DFT results

Formula	Space group	Case	Theory	Result
Y-Zr-Ir compound Y2ZrIr3	P-3m1, trigonal	-	DFT (r2SCAN)	density of states within about 0.2 eV of the Fermi level 0.593 states/eV per atom; Drude plasma energy (mean over directions) 5.096 eV; Drude plasma energy (in the basal plane) 5.170 eV; Drude plasma energy (along c) 4.944 eV; resistivity times mean free path, ρλ (mean over directions) 12.14 10⁻¹⁶ Ω m²; resistivity times mean free path, ρλ (in the basal plane) 11.66 10⁻¹⁶ Ω m²
Ag2ZnAsS4	I-42m, tetragonal	-	SG4	density of states within about 0.2 eV of the Fermi level 0.331 states/eV per atom
Sr-Ni-Au-Cd compound SrNiAuCd	R3m, rhombohedral	+4.5% biaxial strain parallel to (11-20)	HISS	density of states within about 0.2 eV of the Fermi level 0.361 states/eV per atom; mean Fermi velocity 7.428 10⁵ m/s; mean in-plane stress, positive in tension 2.597 GPa
Au-Ni compound Au3Ni	P6_3/mmc, hexagonal	-	AM05	density of states within about 0.2 eV of the Fermi level 0.598 states/eV per atom